Simulation summary

formula; space group; system; functional; remark; result
TeSe2; R-3m; sheet, 5 layers; HSE06+D3; -; energy of cleavage 0.2 J m⁻²
Pt6Ni5Zn; Immm, no. 71; -; PBEsol; -; formation enthalpy -0.2 eV per atom
ZnBi2O4; C2/m, no. 12; Pb dopant on a Bi site (Pb_Bi), substitution level 1/8; MACE-MPA-0 (machine-learned potential); doubtful: the cell's symmetry or starting geometry may have kept it from a lower structure; substitution energy 0.6 eV
ordered Hf0.5Ti0.5B2; I-4m2, no. 119; Nb dopant on a Ti site (Nb_Ti), substitution level 1/9; r2SCAN; -; substitution energy 0.6 eV
Mg2Ru2Sn; -; (100) film, about 10 Å thick (on the ordered crystal's own axes), with Zn for the outermost Mg; HSE06; -; "spin polarisation of the electronic states near the Fermi level 5.31 %; maximum atom-resolved spin moment 1.607 μB"
BeZnTe2; Cm, no. 8; In dopant on a Zn site (In_Zn) (site 2 of 2), substitution level 1/8; AM05; doubtful: it includes the strain energy of another functional's geometry; substitution energy 1.5 eV
(110) Ir2Rh surface; P4/mmm, no. 123; 7.6-Å-thick slab; PBEsol; -; surface formation energy 3.2 J m⁻²
LaZrPd2Sb2; P-3m1, no. 164; -; r2SCAN; -; average DOS within approximately ±0.2 eV of the Fermi level 0.513 states/eV per atom